Simulation summary

formula, symmetry, system, functional, result
ordered Sr0.25Ca0.75Ag, Pmm2, "neutral missing strontium atom (VSr), 32-atom cell", DFT (PBEsol), "near-Fermi-level density of states (DOS, window half-width ≈ 0.4 eV) 0.543 states/eV per atom"
Ti2Ru2NiAl intermetallic, P3m1, "neutral missing aluminum atom (VAl), 36-atom cell", r2SCAN+rVV10, "near-Fermi-level density of states (DOS, window half-width ≈ 0.4 eV) 0.615 states/eV per atom"
Mg4PdZn2 intermetallic, R-3m, "lead dopant on a magnesium site (PbMg) (7-fold site), 1 in 16", HSE06 hybrid DFT, "near-Fermi-level density of states (DOS, window half-width ≈ 0.4 eV) 0.290 states/eV per atom"
Mg8Bi intermetallic, I4/mmm, -, r2SCAN meta-GGA, "near-Fermi-level density of states (DOS, window half-width ≈ 0.4 eV) 0.376 states/eV per atom"
EuTa2O6 (europium tantalum oxide), P4/mmm, "neutral tantalum on the europium site (TaEu), 36-atom cell", DFT (PBEsol), "near-Fermi-level density of states (DOS, window half-width ≈ 0.4 eV) 0.764 states/eV per atom; degree of spin polarisation around E_F 75.42 %; net magnetic moment of the simulation cell (spin only) 21.73 μB; maximum local spin moment 6.632 μB"
MgScCu2Ga2 intermetallic, P-3m1, "gold dopant on a copper site (AuCu), 1 in 12", SOGGA, "near-Fermi-level density of states (DOS, window half-width ≈ 0.4 eV) 0.413 states/eV per atom"
rock-salt ScS, Fm-3m, "Sn substituting for Sc, 1 in 16", M06-SX, "near-Fermi-level density of states (DOS, window half-width ≈ 0.4 eV) 0.347 states/eV per atom"
ZrScAl6, Fm-3m, -, r2SCAN+rVV10, "near-Fermi-level density of states (DOS, window half-width ≈ 0.4 eV) 0.319 states/eV per atom"